Sc4FeRuPd2 (P4/mmm) by RPA@r²SCAN => energy of mixing from Sc2RuPd and Sc2FePd in the P4/mmm structure 17.53 meV/atom